DFT results

1. AgZnHgI5 (space group P1): rev-vdW-DF2 hole conductivity effective mass (directional harmonic mean) 0.843 m_e, mixing enthalpy with respect to P1 AgHg2I5 and P1 AgZn2I5 3.221 meV atom⁻¹
2. ScMnAsO (space group P4/nmm), +0.5% (001) biaxial strain: hybrid DFT (HSE06) theoretical bandgap energy 0.00 eV
3. ZnHfN2 (space group P3m1): DFT (r2SCAN) average volume per atom 12.0 Å^3/atom
4. Na2La4Ta2S11O (space group P1): DFT (r2SCAN) ⟨d_NN⟩ for S 2.466 Å
5. Zr3Co (space group Cmcm), +1.5% [010]/[001] shear strain: DFT (r2SCAN) D(E) averaged from about 0.2 eV below to about 0.2 eV above E_F 1.169 states/eV per atom, strain energy 0.570 meV atom⁻¹, shearing stress (τ) 0.622 GPa
6. Ta2Si3C5 (space group P3m1): DFT (PBEsol) (remark: without LO-TO splitting) highest Γ-point phonon frequency 797 cm^-1
7. YNi3Ag2 (space group P6/mmm): DFT (r2SCAN) D(E) averaged from about 0.2 eV below to about 0.2 eV above E_F 0.707 states/eV per atom
8. ZrVAs (space group Fmmm): hybrid DFT (HSE06) D(E) averaged from about 0.4 eV below to about 0.4 eV above E_F 0.393 states/eV per atom, largest normal-mode wavenumber at the simulation cell's Brillouin-zone center 319.3 cm^-1